DFT results

When an interstitial O2 molecule in amorphous In-Ga-Zn oxide (In:Ga:Zn = 2:1:3) (at a site beside a void where it rests at charge 0 as a triplet O2 molecule, with O bonded to Zn at 2.28 Å, and O bonded to Zn at 2.19 Å, Fermi level at the conduction band minimum, against O2 gas) is calculated with DD-PBE0 (remark: a learned potential made the glass; not checked against measurements, and a related check on crystals missed; without dispersion; one site in one model), the formation energy in charge state -1 is 0.07 eV and the formation energy in charge state -2 is -0.77 eV.

When CHOH(ads) on Ru(0001) with an initial acetylacetonate coverage of 2.5 per nm² (1.59 nm² cell, acac: acetylacetonate) is calculated with RPBE//rev-vdW-DF2 (remark: the same calculation in rev-vdW-DF2 missed its lab check on clean surfaces), the ΔE_f (vs. CH4(g), H2O(g), H2(g)) is 2.13 eV.

We ran HSE06 (relaxed in HSE06) on amorphous indium gallium zinc oxide (In:Ga:Zn = 1:2:1 in atomic ratio) with interstitial fluorine (site where it relaxes to a fluoride ion in the -1 charge state, d(F–Ga) = 2.03 Å, d(F–In) = 2.32, 2.58 Å, E_F = E_C, μ_F = ½E(F2)) (remark: a learned potential made the glass; not checked against measurements; one site in one model) and found that its formation energy in charge state -1 is -3.28 eV.

We ran HSE on an O vacancy near the interface of Al2O3 on In-terminated InP(001) (5.8 Å into the amorphous Al2O3 from interface 1, the upper cation-terminated (001) face of InP against Al2O3, at a site bonded to 3 Al, Fermi level at the VBM of InP, against O2 molecules) (remark: one site in one model; not checked against measurements) and found that its defect formation energy in charge state +1 is 4.58 eV and its defect formation energy in charge state 0 is 6.48 eV.

We ran HSE on interstitial O near the a-Al2O3/a-InGa3Zn2O8 interface (2.2 Å into the amorphous InGa3Zn2O8 from interface 1, bonded to 1 Al + 1 In + 1 Zn at charge +2, bonded to 2 Al + 1 Ga + 1 Zn at charge -2, Fermi level at the VBM of amorphous InGa3Zn2O8, against O2 molecules) (remark: one site in one model; includes a wider rearrangement of the stack; not converged with the cell's size; not checked against measurements) and found that its defect formation energy in charge state 0 is 0.66 eV.

When CH3CH2CH2(ads) on Mo5Si3(110) with Si termination is calculated with rev-vdW-DF2 (remark: this method missed its lab check), the formation energy relative to CH4(g) and H2(g) is 1.28 eV.

We ran DD-PBE0 on an O vacancy occupied by one H in amorphous indium–gallium–tin–zinc oxide with In:Ga:Sn:Zn = 2:1:1:2 (site mean, E_F set to the CBM, μ values = ½E(O2) and ½E(H2)) (remark: a learned potential made the glass; not checked against measurements) and found that its formation energy in charge state +1 is 3.31 eV.

When Ni(CH2CHCH)Cp adsorbed on Al-terminated NiAl(100) is calculated with rev-vdW-DF2 (remark: this method missed its lab check), the energy of formation from Ni(s), CH4(g) and H2(g) is 6.25 eV.

When CH3N(CH2)CH3 adsorbed on Al/Ru-terminated RuAl(110) is calculated with optB88-vdW//rev-vdW-DF2 (remark: the same calculation in rev-vdW-DF2 missed its lab check), the ΔE_f (vs. CH4(g), NH3(g), H2(g)) is 1.97 eV.

We ran rev-vdW-DF2 on atomic H adsorbed on Al/Rh-terminated RhAl(110) precovered with 7.9 H per nm² (1.01 nm² cell) (remark: this method missed its lab check on clean surfaces) and found that its ΔE_f (vs. H2(g)) is -0.04 eV and its adsorption energy penalty vs. the clean surface (positive = weaker binding) is 0.45 eV.

When CH3NCH2CH(CH3)O adsorbed on θ-CuAl2(101) (Al/Cu-terminated) is calculated with rev-vdW-DF2 (remark: this method missed its lab check), the E_f (vs. CH4(g), NH3(g), H2O(g), H2(g)) is 1.78 eV.

When cyclo[CCH2CH2CHCHCH2CH2CH] adsorbed on Ir(111) precovered with 3.9 N per nm² (1.03 nm² cell) is calculated with r2SCAN+rVV10//rev-vdW-DF2 (remark: the same calculation in rev-vdW-DF2 missed its lab check on clean surfaces; the layer rearranges into a higher form than its reference, and a lower one may exist), the formation energy relative to CH4(g) and H2(g) is 7.44 eV and the adsorption energy penalty vs. the clean surface (positive = weaker binding) is 0.62 eV.

We ran r²SCAN on C on Si's site near the interface of nitrided SiO2 on the polar faces of 4H-SiC (0.9 Å into the amorphous SiO2 from interface 2, the C face, (000-1), of 4H-SiC against nitrided SiO2, at a site bonded to 1 C + 3 O, Fermi level at the VBM of 4H-SiC, against graphite and Si) (remark: one site in one model; includes a wider rearrangement of the stack; not checked against measurements) and found that its defect formation energy in charge state 0 is 5.05 eV.

We ran optB88-vdW//rev-vdW-DF2 on Ni(iPr-amd) adsorbed on Ni/Si-terminated NiSi(010) (axes b < a < c) (iPr-amd: N,N'-diisopropylacetamidinate) (remark: the same calculation in rev-vdW-DF2 missed its lab check) and found that its E_form using solid Ni and CH4, NH3 and H2 gases as references is 4.03 eV.

When Ni(CH3NC(CH3)NCH2)(Me-amd) adsorbed on Al-terminated Ni2Al3(10-11) (Me-amd: N,N'-dimethylacetamidinate) is calculated with rev-vdW-DF2 (remark: this method missed its lab check), the E_form using solid Ni and CH4, NH3 and H2 gases as references is 4.78 eV.

When the CCCH2CHCCHCH2CH ring adsorbed on Pt(111) is calculated with r2SCAN+rVV10//rev-vdW-DF2 (remark: the same calculation in rev-vdW-DF2 missed its lab check), the formation energy relative to CH4(g) and H2(g) is 8.52 eV.

We ran optB88-vdW//rev-vdW-DF2 on Hf/N-terminated HfN(100) with adsorbed Hf(NH2)F3 (remark: the same calculation in rev-vdW-DF2 missed its lab check) and found that its E_form using solid Hf and HF, NH3 and H2 gases as references is -9.37 eV.

When CH3N(CH2)CH2CH2N(CH3)CH3 adsorbed on (110)-oriented, Al/Co-terminated CoAl after prior adsorption of 2.2 I atoms per nm² (0.91 nm² surface supercell) is calculated with optB88-vdW//rev-vdW-DF2 (remark: the same calculation in rev-vdW-DF2 missed its lab check on clean surfaces), the ΔE_f (vs. CH4(g), NH3(g), H2(g)) is 4.61 eV and the adsorption energy penalty vs. the clean surface (positive = weaker binding) is -0.10 eV.

We ran RPBE//rev-vdW-DF2 on RhO(cod) adsorbed on Rh(100) (cod: 1,5-cyclooctadiene) (remark: the same calculation in rev-vdW-DF2 missed its lab check) and found that its E_form using solid Rh and CH4, H2O and H2 gases as references is 9.46 eV.

When Ga vacancy point defect near the junction of GaN(0001) and Al0.5Ga0.5N lattice-coherent with it in the plane (4.2 Å into the GaN from interface 2, the N face, (000-1), of GaN against Al0.5Ga0.5N, at a site bonded to 4 N, Fermi level at the VBM of GaN, against α-Ga) is calculated with HISS (remark: one site in one model; a hybrid's energy for a metal is a doubtful reference; not checked against measurements), the defect formation energy in charge state 0 is 7.96 eV, the defect formation energy in charge state -1 is 9.77 eV, the defect formation energy in charge state -2 is 12.04 eV and the defect formation energy in charge state -3 is 14.74 eV.

We ran HISS on Hf on Ga's site near the interface of amorphous HfO2 on amorphous InGa3Zn2O8 (2.8 Å into the amorphous InGa3Zn2O8 from interface 1, at a site bonded to 4 O, Fermi level at the VBM of amorphous InGa3Zn2O8, against hcp Hf and α-Ga) (remark: one site in one model; includes a wider rearrangement of the stack; not converged with the cell's size; a hybrid's energy for a metal is a doubtful reference; not checked against measurements) and found that its defect formation energy in charge state +1 is -7.62 eV.

When N on O's site near the interface of amorphous SiO2 on amorphous InGaZnO4 (0.8 Å into the amorphous InGaZnO4 from interface 1, at a site bonded to 1 Ga + 1 In + 1 Si, Fermi level at the VBM of amorphous InGaZnO4, against N2 molecules and O2 molecules) is calculated with HSE (remark: one site in one model; includes a wider rearrangement of the stack; not converged with the cell's size; an unsure charge correction; not checked against measurements), the defect formation energy in charge state +5 is -6.64 eV and the defect formation energy in charge state +4 is -3.64 eV.

We ran rev-vdW-DF2 on SiHCl2 on the N(CH3)2-modified TaSi2(10-12) slab (silicon termination, initial N(CH3)2 surface density 3.9 per nm²) (1.53 nm² surface supercell) (remark: this method missed its lab check on clean surfaces; the layer rearranges into a higher form than its reference, and a lower one may exist) and found that its ΔE_f (vs. HCl(g), SiH4(g), H2(g)) is -1.73 eV.

When SiN(CH3)2 adsorbed on Co/Si-terminated CoSi2(110) is calculated with RPBE//rev-vdW-DF2 (remark: the same calculation in rev-vdW-DF2 missed its lab check), the E_f (vs. CH4(g), NH3(g), SiH4(g), H2(g)) is 1.37 eV.

When AlCpCl adsorbed on Al-terminated D023-ZrAl3(110) is calculated with optB88-vdW//rev-vdW-DF2 (remark: the same calculation in rev-vdW-DF2 missed its lab check), the E_form using solid Al and CH4, HCl and H2 gases as references is 2.99 eV.

When SiH3SiH2SiH2 on the PF3-modified Mo3Si(110) slab (silicon termination, initial PF3 surface density 3.7 per nm²) (1.35 nm² surface supercell) is calculated with RPBE//rev-vdW-DF2 (remark: the same calculation in rev-vdW-DF2 missed its lab check on clean surfaces), the formation energy relative to SiH4(g) and H2(g) is 0.48 eV.

We ran r²SCAN on an extra carbon atom in an interstitial position near the (001) Si/SiO2 boundary (atomistic model 2) (1.3 Å into the Si from interface 1, bonded to 3 Si at charge +1, bonded to 3 Si at charge -2, Fermi level at the VBM of Si, against graphite) (remark: one site in one model; not checked against measurements) and found that its defect formation energy in charge state 0 is 2.08 eV and its defect formation energy in charge state -1 is 3.14 eV.

When SiBrI2 adsorbed on Si-terminated HfSi(210) (axes b < c < a) is calculated with RPBE//rev-vdW-DF2 (remark: the same calculation in rev-vdW-DF2 missed its lab check; some starts fell apart, so it may be short-lived), the E_f (vs. HBr(g), SiH4(g), HI(g), H2(g)) is -3.19 eV.

When O_i near the SiO2/Si-strained Si0.75Ge0.25(001) interface (0.8 Å into the Si0.75Ge0.25 from interface 2, bonded to 2 Si at charge 0, bonded to 2 Si at charge -2, Fermi level at the VBM of Si0.75Ge0.25, against O2 molecules) is calculated with HSE (remark: one site in one model; its rebonding leaves an atom further out short of a bond; not checked against measurements), the defect formation energy in charge state -1 is 0.29 eV and the defect formation energy in charge state -2 is 0.71 eV.

When an O vacancy in the interfacial region of orthorhombic Hf0.5Zr0.5O2(100) on amorphous Al2O3 (1.3 Å into the amorphous Al2O3 from interface 1, at a site bonded to 3 Al, Fermi level at the VBM of orthorhombic Hf0.5Zr0.5O2, against O2 molecules) is calculated with HISS (remark: one site in one model; not checked against measurements), the defect formation energy in charge state +1 is 2.90 eV and the defect formation energy in charge state 0 is 6.92 eV.

When hydrogen interstitial defect in a-In-Nb-O, In/Nb = 5/1 (averaged over sites, E_F = CBM, ½H2 reference) is calculated with HSE06 (relaxed in HSE06) (remark: a learned potential made the glass; not checked against measurements; single trapped electrons weren't searched, and may be lower in hybrids), the formation energy in charge state +1 is -0.60 eV and the E_f (q = -1, hydride only at q = -1) is 0.94 eV.

We ran HISS on interstitial H near the interface of ZrO2/SiO2 on Si(001) (0.7 Å into the amorphous SiO2 from interface 2, the first interface of SiO2 with ZrO2, bonded to 1 O at charge +1, bonded to 1 Zr at charge -1, Fermi level at the VBM of Si, against H2 molecules) (remark: one site in one model; the H stays a proton, with its electrons on the stack's own atoms; not checked against measurements) and found that its defect formation energy in charge state 0 is 2.14 eV.